Calculated properties

Task: estimate the HSE06@PBE result for the (101̄0) facet of Ga₃PAs₂ [P6₃mc] (3.4 Å slab).
Answer: ionization energy 5.72 eV

Q: What does DFT-PBE give for a (110) surface slab of Sn (tin) (~10 Å thick) (remark: doubtful)?
A: The density of states within about 0.2 eV of the Fermi level is 0.610 states/eV per atom.

Task: estimate the DFT-PBE result for a neutral vacancy on the Si sublattice (V_Si) in ringwoodite (magnesium orthosilicate) (supercell size: 28 atoms).
Answer: mean outward shift of the defect site's first shell of neighbours 0.677 Å and largest shift of a host atom 0.716 Å

Q: What does HSE06@PBE give for the (100) surface of Li2LuCl5 [I4/m] (4.0 Å film)?
A: The calculated band gap is 3.60 eV.

Task: estimate the PET-OMAD-S (machine-learned potential) result for a two-dimensional structure of r-boron nitride [R3m] (layer number N = 1) (remark: doubtful: it includes the strain energy of another functional's geometry).
Answer: formation energy -1.36 eV/atom

Q: What does DFT (r2SCAN) give for Cd incorporated on the Ag sublattice (Cd_Ag) in hexagonal silver(I) oxide [P3̄m1] (1 out of 18)?
A: The density of states within about 0.4 eV of the Fermi level is 0.490 states/eV per atom.

Task: estimate the DFT-PBEsol result for a neutral vacancy on the Sb sublattice (V_Sb) in a sheet of SnBiSbTe₄ (vs. pure elements, 28 atoms/cell) (remark: doubtful: it includes the strain energy of another functional's geometry).
Answer: formation energy 2.26 eV

Q: What does DFT-PBE give for BaSrTiPbO₆ [Pmm2]?
A: The density is 6.508 g/cm³, the mean distance to the nearest neighbour is 2.119 Å, the lattice constant a is 5.784 Å, the lattice constant b is 5.813 Å, the lattice constant c is 4.371 Å and the mean distance from Ba to its 12 nearest neighbours is 2.981 Å.